First-principles data

We ran r2SCAN meta-GGA on a Ga atom (bonded to 4 O; 3.78 Å from the defect) at an O vacancy holding one H (charge +1; as H on metal; the missing O was bonded to 2 In and 1 Ga; nearest metals Ga at 1.9 Å, In at 2.1 Å, In at 2.5 Å, Ga at 3.5 Å and In at 3.5 Å) in amorphous InGaZnO4 (cooled at 270 K/ps) (remark: not checked against measurements; a learned potential made the glass; without the cell's charged background, about 0.2 eV higher per unit of positive charge; with the core hole its sign may differ) and found that its initial-state gallium 1s core-electron binding energy minus its mean value in the film without defects is 0.39 eV and its initial-state Ga 1s core-level shift (CLS) from the same atom's binding energy in the pristine structure is 0.19 eV.